Computed values

| Compound | Space group | Case | Functional | Remark | Surface energy [J m⁻²] |
|---|---|---|---|---|---|
| NaAg2Cl3 | I4/mmm, No. 139 | (100) surface plane, 7.8 Å thick layer | GGA-PBEsol | - | 0.32 |
| westerveldite (iron monoarsenide) | - | (001) surface plane, 8.9 Å thick layer | HSEsol | not the ground state; doubtful: it includes the strain energy of another functional's geometry | 0.79 |
| Ca3Mg4 | P6_3/m, No. 176 | (0001) surface plane, 8.2 Å thick layer | DFT-LDA | doubtful: it includes the strain energy of another functional's geometry | 0.74 |
| Al5Si | P-62m | (10-10) surface, 4.2 Å film | DFT-LDA | - | 1.11 |
| La6AgGa | I4/mmm, No. 139 | (100) surface plane, 8.0 Å thick layer | GGA-PBEsol | - | 0.82 |
| CsMgTlCl6 | P312, No. 149 | (11-20) surface plane, 6.6 Å thick layer | HSE | - | 0.10 |
| ordered Zr0.4Ti0.6N | Immm, No. 71 | (010) surface plane, 4.4 Å thick layer | HSE | doubtful: it includes the strain energy of another functional's geometry | 1.46 |
| Hf3Mn2Pd | P4/mmm | (110) surface, 4.5 Å film | r²SCAN | doubtful: the reference from which the result counts may be unsound | 1.70 |
| K2Ni3Se4 | Fddd | (010) surface, 10.4 Å film | r²SCAN | - | 0.82 |
| Sc2ZrN3 | Immm, No. 71 | (001) surface plane, 19.1 Å thick layer | HSE | doubtful: it includes the strain energy of another functional's geometry | 2.75 |
| SrLa5Au6 | Cmmm, No. 65 | (100) surface plane, 7.9 Å thick layer | GGA-PBEsol | - | 0.81 |
| Pd3Au3Ag | P63/m | (10-10) surface, 12.9 Å film | AM05 | doubtful: it includes the strain energy of another functional's geometry | 1.59 |
| CsLiCdTe2 | I-4m2, No. 119 | (100) surface plane, 4.6 Å thick layer | GGA-PBEsol | - | 0.30 |
| MgAg3Ga3 | R-3, No. 148 | (10-11) surface plane, 12.2 Å thick layer | r2SCAN+D3(BJ) | - | 1.08 |
| Ti7Cr6 | R-3m, No. 166 | (10-11) surface plane, 12.3 Å thick layer | PET-OMat-S (machine-learned potential) | - | 2.17 |
| Ta2Nb2CrN5 | I4mm, No. 107 | (110) surface plane, 4.3 Å thick layer | BEEF-vdW | not the ground state; doubtful: it includes the strain energy of another functional's geometry | 1.15 |
| WPt3 | P6_3/mmc, No. 194 | (10-10) surface plane, 9.5 Å thick layer | r²SCAN | - | 1.88 |
| Rh4NiSi2 | R-3m, No. 166 | (10-11) surface plane, 10.3 Å thick layer | r2SCAN+rVV10 | doubtful: it includes the strain energy of another functional's geometry | 2.49 |
| Fe3As | P63/mmc | (0001) surface, 4.2 Å film | r²SCAN | - | 1.37 |
| Ni3Sn2Sb | Cmcm | (100) surface, 5.9 Å film | HISS | doubtful: it includes the strain energy of another functional's geometry | 1.32 |
| ScCuOS | P4/nmm, No. 129 | (101) surface plane, 9.9 Å thick layer | r2SCAN-L | doubtful: it includes the strain energy of another functional's geometry | 0.31 |
| Zn3Se2Te | I-4m2 | (100) surface, 4.1 Å film | GGA-PBEsol | - | 0.31 |
| Cs2TcBr4I2 | I4/mmm, No. 139 | (100) surface plane, 7.8 Å thick layer | PET-OMat-S (machine-learned potential) | - | 0.05 |
| lanthanum lutetium oxide | R-3, No. 148 | (10-11) surface plane, 9.6 Å thick layer | MACE-MPA-0 (machine-learned potential) | - | 1.29 |